DFT results

Formula & Symmetry & Case & Functional & Remark & Result \\
\hline
V3SiC & Cmcm & substitutional P impurity at the C site (P(C)), 1/6 substitution & DFT-HSE06 & - & ΔE_sub 1.7 eV \\
In4AlPSb4 & Cm & neutral Cu interstitial, 30-atom cell, from the pure elements & DFT-PBEsol & doubtful & formation energy 1.3 eV \\